{"compound": "Sc4CuC2Sb", "space_group": "#187", "system": "antimony-site indium, 1-in-4 replacement", "method": "optPBE-vdW", "density of states within about 0.4 eV of the Fermi level [states/eV per atom]": 0.504}
{"compound": "Pd2SnTe3Se3", "space_group": "Cm", "system": "neutral Te vacancy (5-fold site), 27-atom cell", "method": "HSE06", "density of states within about 0.4 eV of the Fermi level [states/eV per atom]": 0.355}
{"compound": "Ir3NiSi2", "space_group": "P-4m2", "method": "LDA", "density of states within about 0.4 eV of the Fermi level [states/eV per atom]": 0.642}
{"compound": "NbIr", "space_group": "Pmma", "system": "Mo substituting for Nb (site 2 of 2), 1 in 12", "method": "r2SCAN+SOC", "density of states within about 0.4 eV of the Fermi level [states/eV per atom]": 0.812}
{"compound": "ScRhNiZn", "space_group": "#216", "system": "nickel-site cobalt, 1-in-8 replacement", "method": "rev-vdW-DF2", "remark": "doubtful", "density of states within about 0.4 eV of the Fermi level [states/eV per atom]": 0.381}
{"compound": "Sc8Se", "space_group": "#189", "system": "neutral scandium vacancy (13-fold site), calculated in a cell of 27 atoms", "method": "LDA", "density of states within about 0.4 eV of the Fermi level [states/eV per atom]": 1.352}
{"compound": "Ti7VC4", "space_group": "R3m", "system": "Zr substituting for Ti (site 2 of 3), 14.3% Zr", "method": "r2SCAN", "density of states within about 0.4 eV of the Fermi level [states/eV per atom]": 0.599}
{"compound": "SrMg7Al5", "space_group": "Cm", "method": "HSE06", "density of states within about 0.4 eV of the Fermi level [states/eV per atom]": 0.341}